Si(110), with one H on each top Si atom, reaction SnCl4 → SnCl3* + Cl* (opening one of the surface's Si-Si bonds), 1.25 nm² cell by r²SCAN+rVV10 -> d_TS(Sn–Si) of the bond formed in the reaction 2.98 Å, d_TS(Cl–Si) of the bond formed in the reaction 2.32 Å, Sn–Cl separation at the saddle point for the bond that breaks 2.69 Å, Si-Si separation in the transition state, bond broken in the reaction 2.59 Å, lower bound for the imaginary normal-mode frequency of the first-order saddle point 332 cm-1